DFT results

Calculations on Cd_Cu in AgCu [R-3m] (site fraction 1/16) with r2SCAN yield a substitutional energy of -0.4 eV.

With HSE06, we obtain for Si_C in Zr3CN2 [P-6m2] (site fraction 1/6) a substitutional energy of 3.2 eV.

With LDA, we obtain for Zn_Sn in IrSn [P-3m1] (site fraction 1/18) (remark: doubtful: it includes the strain energy of another functional's geometry) a substitutional energy of 1.4 eV.

Calculations on vanadium replacing Ti in SrTiIr [P4/nmm] (site fraction 1/8) with r2SCAN yield a substitutional energy of 0.9 eV.

With r2SCAN, we obtain for Ti_Zr (site 1 of 2) in HfZrMoN3 [P-6m2] (site fraction 1/8) a substitutional energy of 0.1 eV.

With LDA, we obtain for Bi_Zr in Y5Zr3N8 [R-3m] (site fraction 1/6) (remark: doubtful: it includes the strain energy of another functional's geometry) a substitutional energy of 6.7 eV.

Calculations on Zn substituting for Ga (site 2 of 3) in HfRh4Ga3 [P4/mmm] (1 in 12) with PBEsol yield a substitutional energy of 0.1 eV.

Calculations on S_Te in Sc2TeSe [R3m] (site fraction 1/7) with HSE06 yield a substitutional energy of -0.8 eV.

With SOGGA, we obtain for Br substituting for Se in CuIn2AsSe2 [I-4m2] (1 in 10) a substitutional energy of 0.6 eV.

With HSE06, we obtain for Sn_In (site 2 of 2) in In7AlAs8 [I-4m2] (site fraction 1/14) (remark: doubtful: it includes the strain energy of another functional's geometry) a substitutional energy of 1.2 eV.

With HSE06, we obtain for In_Cu in Pt2CuAl [P4/mmm] (site fraction 1/8) a substitutional energy of 0.1 eV.

With r2SCAN, we obtain for N_P (site 2 of 3) in Al7P3AsSb3 [R3m] (site fraction 1/9) a substitutional energy of 0.9 eV.